Simulation summary

* reaction Mo((CH3)3CN)2(N(CH3)2)2* → Mo((CH3)3CN)2(N(CH3)2)* + N(CH3)2* on Mo(321) precovered with 3.0 N(CH3)2 per nm², surface cell area 1.67 nm²: rev-vdW-DF2 (remark: this method missed its lab check on clean surfaces' barriers; it binds differently on the clean surface) energy of the transition state less that on the clean surface, both relative to the gas 4.85 eV
* reaction Ru(C2H5)Cp(CO)2* → RuCp(CO)2* + C2H5* on Ru(10-15) precovered with 8.9 NH per nm², surface cell area 1.69 nm²: rev-vdW-DF2 (remark: this method missed its lab check on clean surfaces' barriers; it binds differently on the clean surface) energy of the transition state less that on the clean surface, both relative to the gas 2.43 eV
* reaction Co(tmeda)Cl2* → Co(tmeda)Cl* + Cl* on Co/Si-terminated CoSi(100) precovered with 14.1 Si per nm², 1.56 nm² cell, tmeda: tetramethylethylenediamine: RPBE//rev-vdW-DF2 (remark: the surface itself rearranges; the clean surface was searched harder than the layer; it binds differently on the clean surface; the top lies below the separated reactants or products) energy of the transition state less that on the clean surface, both relative to the gas 0.87 eV
* the reaction HCOOH* → COOH* + H* on Ir(111) precovered with 7.8 Cl per nm², 1.03 nm² cell: RPBE//rev-vdW-DF2 (remark: the layer rearranges into a higher form than its reference, and a lower one may exist; the search may have missed a lower arrangement of the layer; it binds differently on the clean surface) energy of the transition state less that on the clean surface, both relative to the gas 0.72 eV
* Ti(CH3CH(CH3)O)4(ads) → Ti(CH3CH(CH3)O)3(ads) + CH3CH(CH3)O(ads) on C54-TiSi2(111) (Si termination) precovered with 13.2 H atoms per nm², surface cell area 1.82 nm²: RPBE//rev-vdW-DF2 (remark: the layer has a lower arrangement that the search missed; the saddle has no imaginary mode on a rigid slab; the surface itself rearranges; the search may have missed a lower arrangement of the layer; may include a further rebuilding of the surface; it binds differently on the clean surface) energy of the transition state less that on the clean surface, both relative to the gas 0.33 eV
* the reaction N2H4* + F* → NH2NH* + HF* on Rh(111) precovered with 9.9 F per nm², 1.01 nm² cell: r²SCAN+rVV10//rev-vdW-DF2 (remark: the same calculation in rev-vdW-DF2 missed its lab check on clean surfaces' barriers; the slab's lower magnetic state isn't used; it binds differently on the clean surface) energy of the transition state less that on the clean surface, both relative to the gas -0.89 eV
* dissociation of adsorbed Ni(CH2CHCH2)2 into adsorbed Ni(CH2CHCH2)(CH2CHCH) and H on CH3-precovered Al/Ni-terminated NiAl(110) (6.4 CH3/nm²), surface cell area 0.94 nm²: RPBE//rev-vdW-DF2 (remark: the barrier may be far too high, as the path may not begin at the reactant's lowest pose; it binds differently on the clean surface) energy of the transition state less that on the clean surface, both relative to the gas 1.47 eV
* elementary step Si3H8* ⟶ SiH3SiH2* + SiH3* on TaSi2(10-12) (Si termination) precovered with 7.9 CH3O/nm², surface cell area 1.53 nm²: r²SCAN+rVV10//rev-vdW-DF2 (remark: the same calculation in rev-vdW-DF2 missed its lab check on clean surfaces' barriers; the layer has a lower arrangement that the search missed; the surface itself rearranges; counts from the reactant's rearranged layer; the top may be too high, as its layer is in a higher form than the reactant's; the search may have missed a lower arrangement of the layer; may include a further rebuilding of the surface; getting through the layer probably has a higher barrier; only an estimate, as no saddle converged; it binds differently on the clean surface; the clean surface's value is doubtful) energy of the transition state less that on the clean surface, both relative to the gas 2.44 eV
* scission of Si3H8* into SiH3SiH2* and SiH3* on Si-terminated MoSi2 (112) in its tetragonal form, precovered with 2.4 (CH3)3CN per nm², surface cell area 1.65 nm²: optB88-vdW//rev-vdW-DF2 (remark: the same calculation in rev-vdW-DF2 missed its lab check on clean surfaces' barriers; the barrier may be too high, as the path starts above the reactants' lowest state; the layer rearranges into a higher form than its reference, and a lower one may exist; only an estimate, as no saddle converged; the clean surface's cell may differ in width) energy of the transition state less that on the clean surface, both relative to the gas 1.05 eV
* the reaction SiHCl3* → SiHCl2* + Cl* on Si-terminated CoSi2(111) precovered with 1.3 iPr-amd per nm², 1.49 nm² cell, iPr-amd: N,N'-diisopropylacetamidinate: optB88-vdW//rev-vdW-DF2 (remark: the same calculation in rev-vdW-DF2 missed its lab check on clean surfaces' barriers; the clean surface's cell may differ in width; it binds differently on the clean surface) energy of the transition state less that on the clean surface, both relative to the gas -0.16 eV
* reaction Ru(Me-amd)2(CO)2* → Ru(CH3NC(CH3)NCH2)(Me-amd)(CO)2* + H* on Al-terminated RuAl(100) precovered with 22.3 Ru per nm², 1.61 nm² cell, Me-amd: N,N'-dimethylacetamidinate: RPBE//rev-vdW-DF2 (remark: the search may have missed a lower arrangement of the layer; it binds differently on the clean surface) energy of the transition state less that on the clean surface, both relative to the gas -4.12 eV
* reaction Cu(hfac)(cod)* → Cu(cyclo[CH2CH2CHCHCH2CHCHCH])(hfac)* + H* on Al-terminated θ-CuAl2(001) precovered with 1.6 hfac per nm², 1.83 nm² cell, cod: 1,5-cyclooctadiene, hfac: hexafluoroacetylacetonate: RPBE//rev-vdW-DF2 (remark: the barrier may be far too high, as the path may not begin at the reactant's lowest pose; the surface itself rearranges; the layer rearranges into a higher form than its reference, and a lower one may exist; the barrier may be too low, as DFT didn't follow the whole path; it binds differently on the clean surface) energy of the transition state less that on the clean surface, both relative to the gas 1.74 eV
* the reaction SiH3N(CH3)2* → SiH2N(CH3)2* + H* on Si-terminated Mo3Si(110) precovered with 8.9 Si per nm², 1.35 nm² cell: RPBE//rev-vdW-DF2 (remark: it binds differently on the clean surface) energy of the transition state less that on the clean surface, both relative to the gas 1.53 eV
* the reaction RhCl(CO)2* → Rh(CO)2* + Cl* on Si-terminated MnP-type RhSi(011) (axes b < a < c) precovered with 20.2 Rh per nm², 1.58 nm² cell: r²SCAN+rVV10//rev-vdW-DF2 (remark: the same calculation in rev-vdW-DF2 missed its lab check on clean surfaces' barriers; the surface itself rearranges; the clean surface's value is doubtful) energy of the transition state less that on the clean surface, both relative to the gas -1.75 eV
* SiH3CH3* dissociation to SiH2CH3* + H* on the (10-12) face of Si-terminated NbSi2 carrying 3.9 N(CH3)2 per nm², surface cell area 1.53 nm²: optB88-vdW//rev-vdW-DF2 (remark: the same calculation in rev-vdW-DF2 missed its lab check on clean surfaces' barriers; the layer rearranges into a higher form than its reference, and a lower one may exist; it binds differently on the clean surface) energy of the transition state less that on the clean surface, both relative to the gas 0.72 eV
* surface reaction Pt(CH2CHCH2)2* → Pt(CH2CHCH2)(CH2CHCH)* + H* over PtSi(011), Si-terminated, axes b < a < c, with a preadsorbed Pt density of 17.7 per nm², surface cell area 1.58 nm²: optB88-vdW//rev-vdW-DF2 (remark: the same calculation in rev-vdW-DF2 missed its lab check on clean surfaces' barriers; DFT didn't follow the whole path; it binds differently on the clean surface) energy of the transition state less that on the clean surface, both relative to the gas 0.95 eV